First-principles data

formula & symmetry & method & remark & optical dielectric constant & refractive index (RI) & birefringence & normal-incidence reflectance below the band gap & electronic part of the polarisability (α$_{el}$) [Å³ per formula unit] & highest polar LO phonon frequency [cm⁻¹] \\
\hline
BiCoSnO$_{5}$ & C2/c, monoclinic & r2SCAN+U and HSE06 & has imaginary modes & 5.26 & 2.29 & 0.205 & 0.154 & 15.0 & 736 \\